{"formula": "CaCo2O6", "sg": "P-31m", "case": "+1.5% uniaxial strain along [11-20]", "xc": "HSE12s", "atomic volume [A^3/atom]": 11.5}